DFT results

r²SCAN+rVV10 gives monoclinic TaTe2 (20-1) with a cubic TmMg (100) overlayer a work of separation of 1.94 J/m², a shortest distance across of 2.95 Å and a contact potential of -1.81 eV.
r²SCAN predicts that InGaP2 (110) contacted by CaSi has an interface energy of -0.599 J/m².
r²SCAN predicts that In2AsP (001) contacted by TiGe2 has an interface energy of 0.922 J/m².
r²SCAN+rVV10 predicts that Tl (0001) on an YVO4 (100) substrate has a spacing of 2.45 Å.